Computed values

Calculations on an isolated pair of neutral Na and Ba atoms (lowest electronic state found, head-on collision, by centre-of-mass energy) with scalar-relativistic Hartree-Fock (remark: not checked against measurements) yield a distance of closest approach at 1000 eV of 0.528 Å and a distance of closest approach at 3000 eV of 0.3524 Å.